{"formula": "β-silicon nitride", "sg": "P6₃/m", "case": "Pt_Si, charge -1, spin 1/2, about C1 symmetry, nucleus: Si with 4 N at 1.65 to 1.75 Å, 3.09 Å from the atom with the most spin", "xc": "DD-PBE0 on HSE06 geometries", "remark": "the isotropic part lacks core polarization", "²⁹Si isotropic hyperfine coupling constant [MHz]": -5.29, "A_dip(²⁹Si) (A∥ = A_iso + 2A_dip) [MHz]": -0.71}